Computed values

Formula & Case & Method & Remark & Minimum Cu–Cu bond length [Å] & max. Cu-Cu bond distance [Å] & Cu–Cu bond distance to the adsorbed species [Å] \\
\hline
pristine Cu(111) & surface Cu atom (bonded to 9 Cu, and to Cu of the adsorbate; level with the adsorbate-free surface's top heavy atom; one of 3 alike) beside the adsorbed product of the step Cu(acac)2 → Cu(acac)* + acac*, surface coverage 1.14 nm⁻² & r2SCAN+rVV10 & the product may have lower forms & 2.47 & 2.54 & 2.47 \\